Within PBEsol ΔSCF on r²SCAN+rVV10 geometries, a surface Hf atom (bonded to 6 O and H, and to C of the adsorbate; 1.8 Å below the adsorbate-free surface's top heavy atom) beside intact adsorbed BMe3 on hydroxylated monoclinic HfO₂(-111) surface (2.3 terminal OH/nm², 2.3 bridging OH/nm²) (adsorbate coverage of 0.76 per nm²) (remark: its lab check passed, but had no case like this; its calibration, in a metal, may not carry over; less sure for a transition metal in a compound) is found to have a core-level Hf 4f7/2 binding energy (from the vacuum level of the adsorbate-free surface, calibrated to one measured line) of 21.14 eV. Te on Au's site at the coherent twin boundary on (111) in Au (gold) in Fm-3m, no. 225 was studied in r²SCAN (VASP), where its Bader charge of Te (on the site nearest the fault plane) equals 0.4 e, its shortest Te-Au distance (on the site nearest the fault plane) equals 2.984 Å, its displacement of Te off its site (on the site nearest the fault plane) equals 0.00 Å, its Bader charge of Te (far from the fault) equals 0.4 e, its shortest Te-Au distance (far from the fault) equals 2.974 Å and its displacement of Te off its site (far from the fault) equals 0.00 Å. Within HSE06 on r²SCAN geometries, a Zn atom (bonded to 4 O; to 5 O without the defect; 3.54 Å from the defect) at an O vacancy holding one H (charge +1; as H on metal; the missing O was bonded to 1 In and 3 Zn; nearest metals Zn at 1.9 Å, Zn at 2.0 Å, In at 2.3 Å, Zn at 2.6 Å and Zn at 3.4 Å) in amorphous ternary oxide containing indium and zinc in a mole ratio of 1 to 2 (remark: such values missed their lab check; a learned potential made the glass) is found to have a quadrupole coupling C_Q of ⁶⁷Zn of -24.4 MHz. Au on Si's site next to Te on Si's site in diamond cubic Si in Fd-3m (charge +1, spin 1, about C3v symmetry, nucleus: Si with 4 Si at 2.34 to 2.36 Å, 3.86 Å from the atom with the most spin, mean of 6 alike) was studied in PBEsol on HSE06 geometries (remark: the ground state is unsure), where its net spin on the atom (in its Voronoi cell) equals 0.043 electrons. Titanium at an interstitial site (Tiᵢ) in cubic BAs (net charge: +1, number of unpaired electrons: 3) was studied in r²SCAN + T-matrix (remark: not checked against measurements; leaves out scattering by the defect's spin or reorientation), where its lowest resonant phonon-scattering frequency (sharp or broad, from the scattering phase shifts) equals 6.5 THz. the reaction Ru(dmbd)(CO)3* → Ru(CH3C(CH)C(CH2)CH3)(CO)3* + H* on Al/Ru-terminated RuAl(110) (dmbd: 2,3-dimethylbutadiene) was studied in RPBE//rev-vdW-DF2 (remark: this method puts whole depositions too far uphill), where its reaction energy (each species adsorbed separately) equals -1.02 eV. Within HSE06+rVV10 on r²SCAN+rVV10 geometries, one Sc atom on free-standing monolayer 1T-PtSe2 with two Se vacancies, one in each face and as close as they can be (remark: the same calculation in r2SCAN+rVV10 missed its lab check; may not be converged) is found to have an energy relative to the free atom (at the transition state for passing through) of -5.99 eV and an energy relative to an adatom on the pristine sheet (at the transition state for passing through) of -1.72 eV. a Si vacancy near the nitrided SiO₂/4H-SiC interfaces on both polar faces (1.3 Å into the 4H-SiC from interface 2, the C face, (000-1), of 4H-SiC against nitrided SiO2, at a site bonded to 2 C + 2 N) was studied in r2SCAN meta-GGA (remark: one site in one model; shallow levels aren't counted; the defect moves or rebonds away from this site; includes a wider rearrangement of the stack), where its stable charge with the Fermi level at the VBM of 4H-SiC equals 2 e and its stable charge with the Fermi level at the CBM of 4H-SiC equals -2 e. the gas-phase reaction HfCp2Cl2 + Si(NH2)4 → Hf(NH2)Cp2Cl + SiCl(NH2)3 (second reactant: a molecular model of an amino group; surface modeled: silicon nitride) was studied in ωB97M-V//ωB97X-D3(BJ) (remark: not checked against measurements), where its reaction enthalpy at 298 K equals 53.2 kJ/mol, its Gibbs energy of reaction at 100 °C and 1 bar equals 43.7 kJ/mol, its Gibbs energy of reaction at 200 °C and 1 bar equals 40.9 kJ/mol, its Gibbs energy of reaction at 300 °C and 1 bar equals 38.2 kJ/mol and its Gibbs energy of reaction at 400 °C and 1 bar equals 35.3 kJ/mol. Within GGA-PBEsol, polar orthorhombic (Pca21) Hf0.5Zr0.5O2 (clamped to the polar phase's (011) plane at -1% biaxial strain, in its own lowest orientation, one quasi-random Hf16Zr16O64 cell) (remark: not checked against measurements) is found to have a shortest edge of the pseudocubic cell of 5.037 Å, a middle edge of the pseudocubic cell of 5.051 Å and a longest edge of the pseudocubic cell of 5.190 Å. a single Zr adatom at a square-microfacet (A-type) step on the Re(0001) surface was studied in GGA-PBEsol (remark: the same calculation in r2SCAN+rVV10 missed its lab check on barriers), where its hopping barrier on the upper terrace equals 0.131 eV, its hopping barrier along the step's foot equals 0.175 eV, its barrier for descending the step by a hop, from its upper edge equals 0.794 eV, its Ehrlich-Schwoebel barrier by a hop (descent saddle less terrace saddle) equals 0.831 eV, its barrier for descending the step by exchange, from its upper edge equals 0.864 eV and its Ehrlich-Schwoebel barrier by exchange (descent saddle less terrace saddle) equals 0.901 eV. Within HSE06 hybrid DFT, an O atom (bonded to 1 Si at 1.62 Å and 1 Ga at 1.82 Å with an angle of 130°; 0.5 Å into the amorphous SiO2 from the interface) in a stack of amorphous SiO2 on β-Ga2O3(001) (remark: one small model of the interface) is found to have an intrinsic-atomic-orbital (IAO) charge of O (ground state) of -0.86 e. Within r²SCAN-D4//ωB97X-D3(BJ), the gas-phase ion-pair formation e⁻ + LaH(OEt)2 → La(OEt)2⁺ + H⁻ + e⁻ (remark: not checked against measurements) is found to have a thermochemical threshold energy at 0 K of 6.73 eV. Within B3LYP-D4/C-PCM, the first intermediate in the aqueous cleavage of the Si-O bond of SiF3-OSn(OH)3 (a cluster model of a silicate of Sn) by HF (3 further explicit waters, etchant at 1 mol/L, associative path; at this point: adduct) is found to have a Si-O distance (bond to the leaving group) of 1.624 Å. Within HISS, interstitial N near the interface of SiO2 on Si3N4 (1.3 Å into the amorphous Si3N4 from interface 1, bonded to 1 N + 1 Si at charge +1, bonded to 1 N + 2 Si at charge -1) (remark: one site in one model; shallow levels aren't counted) is found to have a stable charge with the Fermi level at the VBM of amorphous Si3N4 of 1 e and a stable charge with the Fermi level at the CBM of amorphous Si3N4 of -1 e. Within r²SCAN-D4/SMD//B3LYP-D4, Si–O bond scission by H₃PO₄(aq) at SiF₂-O in the SiF₂O(SiH₂O) ring model of strained SiO₂ (3 additional explicit water molecules, 1 M etchant, associative mechanism) (remark: this method missed its lab check; in ωB97M-V/SMD it lies below a neighboring minimum, so is no barrier from that side) is found to have a Gibbs energy of the fourth transition state relative to the separated reactants (H transfer, 25 °C) of -29.0 kJ/mol. The recoil ejection of Fe from the surface of bare Fe(100) (kick along the outward normal to the Fe atom, which has 9 Fe-Fe bonds to the surface and is outermost, 0.65 nm² cell at 0 K, one trajectory after a recoil of 5.865 eV) was studied in r²SCAN molecular dynamics, where its gain in potential energy (at 13.22 fs) equals 0.66 eV, its gain in potential energy (at 24.24 fs) equals 1.59 eV, its gain in potential energy (at 39.38 fs) equals 2.75 eV, its gain in potential energy (at 54.33 fs) equals 3.58 eV, its gain in potential energy (at 76.26 fs) equals 4.38 eV and its gain in potential energy (at 103.95 fs) equals 4.87 eV. Within optB88-vdW//rev-vdW-DF2, the step SiI₂CH₃* → CH₃* + SiI₂* on the (131) surface of C54-TiSi₂ (a < b < c) with Si/Ti termination (remark: not checked against measurements) is found to have a reaction energy (each species adsorbed separately) of 0.71 eV. chlorine diffusion from below toward the Rh(110) surface (1.6 Cl atoms/nm², from the most stable site 2.15–4.3 Å below the surface to the most stable surface site) was studied in RPBE + harmonic transition-state theory on rescaled rev-vdW-DF2 geometries and vibrations (remark: not checked against measurements; metastable, as a structure with a displaced host atom lies over 1 eV lower; a lower route may have been missed), where its log10 of the rate constant in s⁻¹ (200 °C) equals 10.7, its log10 of the rate constant in s⁻¹ (300 °C) equals 11.1 and its log10 of the rate constant in s⁻¹ (400 °C) equals 11.4. Within ωB97X-D3(BJ), the gas-phase protolysis Cu(P(CH3)3)(acac) + N2H4 → Cu(P(CH3)3)(NH2NH) + Hacac (Hacac: acetylacetone (enol), acac: acetylacetonate) is found to have a Cu-N distance (new bond in the first product) of 1.83 Å, a Cu-N Mayer bond order (new bond in the first product) of 0.94, a Hirshfeld charge on the Cu in the first product of 0.23 e, a H-O distance (new bond in the second product) of 1.01 Å and a H-O Mayer bond order (new bond in the second product) of 0.86. The reaction B-O + H2S → B-SH + H-O of one molecule with one B-O bond in borophosphosilicate glass with three B and two P to 14 Si (modelled as Si28B6P4O75) (lowest found in a search over such bonds) was studied in r²SCAN+rVV10 (remark: this method missed its lab check on reaction energies; the glass is a bond-switching model), where its reaction energy (from the free gas and the empty glass, negative if favourable) equals -0.11 eV. A C atom (in C7H11NZr; bonded to 3 H and N; one of 2 alike) of the adsorbed product of the step O-H* + O-Zr(C5H5)(NMe2)2* → (O)2Zr(C5H5)(NMe2)* + HNMe2 (earlier: ZrCp(NMe2)3 binds at O-H and loses NMe2 as HNMe2) on amorphous InGaZnO₄ with 6.9 OH groups/nm² (adsorbate coverage of 0.86 per nm²) was studied in r²SCAN on r²SCAN+rVV10 geometries (remark: one small patch, and a learned potential made the glass; the surface is metastable, as it has a lower form; the product may have lower forms), where its Bader charge of C (ground state) equals 0.29 e, its Bader charge of C (with the core hole, counting its charge) equals -0.77 e, its adsorbate's gain of Bader electrons with the core hole (which overstates the charge transfer) equals 0.14 and its range of the initial-state C 1s shifts over the like atoms (highest less lowest) equals 0.08 eV. The reaction La-O-H* + SiH(NMe2)3 → La-O-SiH(NMe2)2* + HNMe2 (next cycle's ligand exchange; following O-H* + LaCp3 → O-La(C5H5)2* + CpH and then O-La(C5H5)2* + H2O → O-La(C5H5)(OH)* + CpH and then O-La(C5H5)(OH)* + H2O → O-La(OH)2* + CpH; the grafted La is bonded to two O and two OH of the surface) on SiO₂(101) (α-cristobalite, 4.9 single silanols/nm²) (calculated in a cell of 1.63 square nanometers) was studied in HSE06-D3(BJ)//r²SCAN+rVV10 (remark: r2SCAN+rVV10 missed its lab check on barriers; a higher saddle may lie on the way; the by-product is still bonded; the reference surface relaxed to a lower form; the starting fragment isn't quite the equation's), where its reverse barrier (from the adsorbed products) equals 0.69 eV and its overall barrier (largest rise from any state to a later one, desorption included) equals 0.59 eV. Within r²SCAN ΔSCF on r²SCAN+rVV10 geometries, a surface Zn atom (bonded to 3 O, and to N of the adsorbate; 0.1 Å below the adsorbate-free surface's top heavy atom) beside the adsorbed product of the step SiH(NMe2)3 → SiH(NMe2)2* + NMe2* on clean wurtzite ZnO(10-10) (adsorbate coverage of 0.75 per nm²) (remark: its lab check passed, but had no case like this; its calibration, in a metal, may not carry over; the product may have lower forms) is found to have a core-level Zn 2p3/2 binding energy (from the vacuum level of the adsorbate-free surface, calibrated to one measured line) of 1027.20 eV.